rhombohedral lanthanum aluminate, Sr at the La position, global-minimum configuration found for each charge state by HSEsol (remark: not checked against measurements) -> transition level ε(0/-1) measured from the VBM 0.19 eV
amorphous In-Ga oxide (In:Ga = 2:1), In atom (bonded to 7 O; 3.75 Å from the defect) at interstitial H (charge -1; as a hydroxyl; nearest metals Ga at 2.3 Å, In at 2.4 Å, In at 2.5 Å, In at 2.7 Å and In at 2.8 Å) by r2SCAN (remark: not checked against measurements; a learned potential made the glass; it may ionize in a larger cell; metals trap two of the electrons, and in HSE06 such forms are almost never as stable as charge +1; without the cell's charged background, about 0.2 eV higher per unit of positive charge; with the core hole its sign may differ) -> In 1s binding energy shift in the initial-state approximation, relative to the In mean in the pristine film -0.05 eV, initial-state indium 1s core-electron binding energy minus that of the same atom without the defect 0.10 eV
the reaction Rh(acac)(CO)2(g) → Rh(s) + CH2C(OH)CHCO(g) + 1/2 C2H2(g) + 2 CO(g) + H2(g), acac: acetylacetonate by RPBE//rev-vdW-DF2 (remark: this method missed its lab check, putting depositions too far uphill) -> reaction energy (electronic) 4.81 eV, ΔG at 200 °C with each gas at 1 bar 1.93 eV, ΔG at 300 °C with each gas at 1 bar 1.41 eV, ΔG at 400 °C with each gas at 1 bar 0.90 eV
4H-SiC (space group P63mc), B on Si's site next to Cl on C's site, 4H polytype, charge -1, spin 1/2, on the hexagonal site of C and the quasi-cubic site of Si, about C1 symmetry, nucleus: Si with 4 C at 1.88 to 1.89 Å, 2.68 Å from the atom with the most spin by HSE06 -> Voronoi spin population of the atom 0.060 electrons, PAW-sphere s spin population of the atom 0.003 electrons, site-projected net spin of p character (PAW sphere) 0.002 electrons, d-projected spin magnetization within the atom's PAW sphere 0.014 electrons
O₃* → O₂* + O* on Ru(0001) precovered with 2.0 CH₂CHCHCH₂/nm², slab area 1.02 × 10⁻¹⁴ cm² per cell by RPBE//rev-vdW-DF2 (remark: an adsorbed state may be short-lived; no saddle, as the path falls straight to the products; a reactant or product has no intact minimum; further bonds break past the saddle) -> proposed-path E_max relative to infinitely separated product adsorbates 2.70 eV
gas-phase dissociative electron attachment e⁻ + YEt2(OH) → YEt(OH)⁻ + C2H5 by PBE0-D3(BJ)//ωB97X-D3(BJ) (remark: not checked against measurements) -> thermochemical reaction threshold ΔE(0 K) 1.81 eV
titanium carbide (TiC) (space group Fm-3m, No. 225), Fe diffusion by exchange with a vacancy, on the Ti sublattice, in a pair with one Ti vacancy by PBEsol on r2SCAN geometries (remark: not checked against measurements) -> solute–vacancy binding enthalpy at 0 K (positive when the pair is bound) 0.77 eV
tetragonal (P42/nmc) Hf₀.₇₅Zr₀.₂₅O₂:Gd with Gd at a cation-site fraction of 6.25% and compensating V_O at an O-site fraction of 1.56%, unstressed, disorder represented by a single Hf₂₃Zr₇Gd₂O₆₃ quasirandom cell by r2SCAN+rVV10 -> effective number of nearest neighbors of O 3.4, mean bond length around O 2.154 Å